DFT results

Si(001) with an overlayer of Si4O5N2, Si dangling bond (backed by two N and one O) with added Cl (charge 0; 4.2 Å into the amorphous Si4O5N2 from the interface; nearest its centre are Cl at 1.0 Å, Si at 1.0 Å and O at 2.1 Å) in a stack by PBEsol on HSE06 geometries (remark: atoms' shifts narrowly missed their lab check; one small model of the interface) => initial-state Si 2p binding-energy shift caused by the defect (one atom 1.0 Å from the defect's centre) 0.89 eV, initial-state O 1s binding-energy shift caused by the defect (one atom 2.1 Å from the defect's centre) 0.28 eV, initial-state N 1s binding-energy shift caused by the defect (one atom 2.1 Å from the defect's centre) 0.09 eV, initial-state N 1s binding-energy shift caused by the defect (one atom 2.4 Å from the defect's centre) 0.25 eV, initial-state Si 2p binding-energy shift caused by the defect (one atom 2.7 Å from the defect's centre) 0.16 eV, initial-state N 1s binding-energy shift caused by the defect (one atom 2.8 Å from the defect's centre) -0.02 eV